Calculated properties

When an O atom (bonded to 1 In, 1 Ga and 1 Zn; 2.98 Å from the defect) at interstitial H (charge -1; as H on metal; nearest metals Ga at 1.6 Å, Zn at 1.8 Å, Ga at 2.8 Å, Ga at 2.9 Å and In at 3.1 Å) in amorphous In-Ga-Zn oxide (In:Ga:Zn = 1:4:1) is calculated with HSE06 on r2SCAN geometries (remark: such values missed their lab check; a learned potential made the glass; usually not the lowest form at this charge; includes a lasting rearrangement of the glass), the NQCC C_Q for ¹⁷O is -5.08 MHz.
We ran DFT (r2SCAN) on an O atom (bonded to 3 Ga; 2.95 Å from the defect) at an O vacancy (charge 0; the missing O was bonded to 3 Ga; nearest metals Ga at 1.4 Å, Ga at 1.8 Å, Ga at 2.2 Å, Ga at 3.4 Å and Ga at 3.4 Å) in a-InGaO (In:Ga = 1:5) (remark: such values missed their lab check; a learned potential made the glass) and found that its NQCC C_Q for ¹⁷O is 4.61 MHz and its electric-field-gradient (EFG) asymmetry η is 0.40.
When an O atom (bonded to 2 Ga and 2 Zn; 3.15 Å from the defect) at interstitial H (charge +1; as a hydroxyl; nearest metals Zn at 2.4 Å, Ga at 2.5 Å, Ga at 2.8 Å, Ga at 2.8 Å and Ga at 2.9 Å) in a-GaZnO (Ga:Zn = 2:1) is calculated with LAK on r2SCAN geometries (remark: such values missed their lab check; a learned potential made the glass; includes a lasting rearrangement of the glass; the sign means little, as η is near 1), the NQCC C_Q for ¹⁷O is 3.72 MHz.
When an O atom (bonded to 2 Ga and 1 Zn; 2.78 Å from the defect) at an O vacancy (charge 0; the missing O was bonded to 3 Ga; nearest metals Ga at 1.6 Å, Ga at 1.7 Å, Ga at 2.1 Å, Zn at 2.8 Å and Ga at 3.0 Å) in a-GaZnO (Ga:Zn = 5:1) is calculated with DFT (r2SCAN) (remark: such values missed their lab check; a learned potential made the glass), the NQCC C_Q for ¹⁷O is -6.35 MHz and the electric-field-gradient (EFG) asymmetry η is 0.41.
When an O atom (bonded to 2 Ga and 1 Zn; 3.50 Å from the defect) at interstitial H (charge -1; as a hydroxyl; nearest metals Ga at 2.5 Å, In at 2.7 Å, Ga at 2.9 Å, In at 2.9 Å and Ga at 3.1 Å) in amorphous In-Ga-Zn-O (In:Ga:Zn = 2:3:1) is calculated with LAK on r2SCAN geometries (remark: such values missed their lab check; a learned potential made the glass; metals trap two of the electrons, and in HSE06 such forms are almost never as stable as charge +1), the NQCC C_Q for ¹⁷O is 5.89 MHz.
We ran DFT (r2SCAN) on an O atom (bonded to 3 In and 1 Zn; 3.82 Å from the defect) at an O vacancy holding one H (charge -1; as H on metal; the missing O was bonded to 1 In and 3 Zn; nearest metals Zn at 1.9 Å, Zn at 2.1 Å, Zn at 2.1 Å, In at 2.2 Å and Zn at 3.1 Å) in a-InZnO (In:Zn = 1:3) (remark: such values missed their lab check; a learned potential made the glass; it may ionize in a larger cell; metals trap two of the electrons, and in HSE06 such forms are almost never as stable as charge +1) and found that its NQCC C_Q for ¹⁷O is 4.08 MHz and its electric-field-gradient (EFG) asymmetry η is 0.11.
When an O atom (bonded to 1 In and 3 Zn; 2.93 Å from the defect) at an O vacancy (charge 0; the missing O was bonded to 3 In and 1 Zn; nearest metals In at 1.9 Å, Zn at 2.3 Å, In at 2.4 Å, In at 2.5 Å and Zn at 2.8 Å) in amorphous In-Ga-Zn-O (In:Ga:Zn = 2:1:3) is calculated with DFT (r2SCAN) (remark: such values missed their lab check; a learned potential made the glass; it may ionize in a larger cell; the sign means little, as η is near 1), the NQCC C_Q for ¹⁷O is 2.62 MHz and the electric-field-gradient (EFG) asymmetry η is 0.99.
When an O atom (bonded to 1 In and 3 Zn; 3.27 Å from the defect) at interstitial H (charge -1; as H on metal; nearest metals Zn at 1.6 Å, In at 2.0 Å, In at 3.3 Å, In at 3.3 Å and Zn at 3.4 Å) in amorphous In-Ga-Zn oxide (In:Ga:Zn = 5:1:6) is calculated with DFT (r2SCAN) (remark: such values missed their lab check; a learned potential made the glass; usually not the lowest form at this charge), the NQCC C_Q for ¹⁷O is 2.15 MHz and the electric-field-gradient (EFG) asymmetry η is 0.42.